Task: estimate the r2SCAN+rVV10 result for a free-standing (110) film of 8 cation layers cut from tetragonal (P42/nmc) HfO2 (indexed on a 3.6 × 3.6 × 5.2 Å cell, with 2 H2O taken up on each face per 26 Å² cell) (remark: not checked against measurements; it may have no barrier to the lower form; only metastable).
Answer: interlayer relaxation between cation layers 1 and 2 relative to the bulk (numbered from the surface, averaged over both faces) 0.0 %, interlayer relaxation between cation layers 2 and 3 relative to the bulk (numbered from the surface, averaged over both faces) -0.2 %, interlayer relaxation between cation layers 3 and 4 relative to the bulk (numbered from the surface, averaged over both faces) 0.0 % and interlayer relaxation between cation layers 4 and 5 relative to the bulk (numbered from the surface, averaged over both faces) 0.0 %

Task: estimate the r2SCAN+rVV10 result for a freestanding (010)-oriented monoclinic ZrO2 (P21/c) thin film with a thickness of 4 cation layers (bare surfaces) (remark: this method missed its lab check; the film left that phase as it relaxed, and what it became depends on the search).
Answer: interlayer relaxation between cation layers 1 and 2 relative to the bulk (numbered from the surface, averaged over both faces) -7.6 % and interlayer relaxation between cation layers 2 and 3 relative to the bulk (numbered from the surface, averaged over both faces) 5.4 %